Calculations on the Mn_Hf defect in polar orthorhombic hafnium(IV) oxide (Pca21, orthorhombic) with r2SCAN yield a Bader charge of the Mn atom (defect charge +1) of 2.02 e, a Bader charge of the Mn atom (defect charge 0) of 2.00 e, a Bader charge of the Mn atom (defect charge -1) of 1.83 e and a Bader charge of the Mn atom (defect charge -2) of 1.55 e.